Calculated properties

When WTeSe(10-17) (R3m) is calculated with r2SCAN+rVV10 (remark: may be polar), the E_surf is 0.74 J m⁻². We ran r2SCAN+rVV10 on Zn7CdRh8Sb8(100) (Immm) and found that its E_surf is 1.16 J m⁻². We ran DFT-r2SCAN on MgSr3Ge5O14(11-21) (P321) and found that its E_surf is 1.09 J m⁻². When ThTe4(001) (P4/nbm) is calculated with DFT-r2SCAN, the E_surf is 0.04 J m⁻². When a (01-15)-oriented surface of VB2 (vanadium diboride) (R-3m) is calculated with DFT-r2SCAN, the E_surf is 2.85 J m⁻². When the (01-13) surface of BAsO3 (P-3) is calculated with r2SCAN+rVV10 (remark: perhaps lowered by a distortion), the E_surf is 0.18 J m⁻². When Ni3Mn2Si(0001) (P6_3/mmc) is calculated with DFT-r2SCAN, the E_surf is 2.22 J m⁻². We ran DFT-r2SCAN on Zn2CuNi(211) (Fm-3m) (ISPIN = 1) and found that its E_surf is 1.66 J m⁻². We ran DFT-r2SCAN on MgBaH3Br(010) (Pnma) and found that its E_surf is 0.35 J m⁻². We ran DFT-r2SCAN on Ni8Nb(211) (I4/mmm) and found that its E_surf is 2.55 J m⁻². When SnCuLiTe2(001) (Pnma) is calculated with r2SCAN+rVV10, the E_surf is 0.34 J m⁻². We ran DFT-r2SCAN on Ru2Tm3La2(2-10) (P-1) and found that its E_surf is 0.94 J m⁻². When the (201) surface of Cd2Zn4(NH2)3F9 (Pmn21) is calculated with DFT-r2SCAN (remark: perhaps lowered by a distortion), the E_surf is 0.42 J m⁻². We ran DFT-r2SCAN on Sn4BiCa12NaTe18(001) (P4/mmm) and found that its E_surf is 0.32 J m⁻². We ran DFT-r2SCAN on a (10-1)-oriented surface of SrAl2O4 (strontium aluminate) (C2) and found that its E_surf is 1.56 J m⁻². We ran DFT-r2SCAN on a (101)-oriented surface of CrNbO4 (chromium niobate) (Pbcn) and found that its E_surf is 1.26 J m⁻². When TaCu3Se2S2(100) (F-43m) is calculated with DFT-r2SCAN (remark: may be polar), the E_surf is 0.63 J m⁻². When a (100)-oriented surface of ZrGe (zirconium monogermanide) (P2_13) is calculated with DFT-r2SCAN, the E_surf is 0.64 J m⁻². When AlGaCu2Te4(110) (I-4) is calculated with r2SCAN+rVV10, the E_surf is 0.51 J m⁻². When Al6Fe5Mn(001) (Cmmm) is calculated with DFT-r2SCAN, the E_surf is 2.40 J m⁻². When Zn6Mg7TlTe7Se7(10-11) (R3) is calculated with DFT-r2SCAN, the E_surf is 0.53 J m⁻². When SiTe4O4F20(100) (I-4) is calculated with r2SCAN+rVV10, the E_surf is 0.08 J m⁻². When MgSrCl4(103) (I4_1/a) is calculated with r2SCAN+rVV10, the E_surf is 0.40 J m⁻². We ran DFT-r2SCAN on Co2Ti2GeTe(100) (P-4m2) (ISPIN = 1) (remark: may be polar) and found that its E_surf is 1.89 J m⁻². We ran DFT-r2SCAN on Hg8Mg9Br18(0001) (P-31m) and found that its E_surf is 0.02 J m⁻². We ran r2SCAN+rVV10 on GaCsSe2-mC16(010) and found that its E_surf is 0.17 J m⁻². We ran DFT-r2SCAN on RuAlLa2O6(112) (P2_1/c) and found that its E_surf is 1.39 J m⁻². When SnCd2GeN4(100) (Pc) is calculated with r2SCAN+rVV10, the E_surf is 1.76 J m⁻². We ran r2SCAN+rVV10 on AlInSbAs(11-20) (R3m) and found that its E_surf is 0.72 J m⁻². We ran DFT-r2SCAN on TcAl7Ag7HF32(111) (P1) (remark: may be polar) and found that its E_surf is 0.56 J m⁻². We ran DFT-r2SCAN on the (10-13) surface of Ho2ScHfRe4Os4 (P3m1) and found that its E_surf is 2.55 J m⁻². When the (011) surface of Cs2Na3WAs3Se (P21/c) is calculated with DFT-r2SCAN, the E_surf is 0.29 J m⁻².